Computed values

We ran SevenNet-0 (machine-learned potential) on a neutral B interstitial in rock-salt HfN in Fm-3m (32-atom cell, N-rich) and found that its E_f is 2.92 eV.

We ran DFT (PBEsol) on a neutral vacant Hf site (8-fold site) in Hf2O8SiSn in I-4m2 (vs. pure elements, 24 atoms/cell) and found that its E_f is 18.03 eV.